{"formula": "Mo1 N4 Ta1 W2", "sg": "Pmm2", "xc": "HISS", "computed band gap [eV]": 0.00}